Computed values

crystal & symmetry & functional & mean Bader charge (Rh) [e] & mean Bader charge (Pt) [e] & mean Bader charge (Zn) [e] & mean Bader charge (In) [e] \\
\hline
RhPtZnIn & Pmmm & r²SCAN & -0.49 & -0.89 & 0.55 & 0.83 \\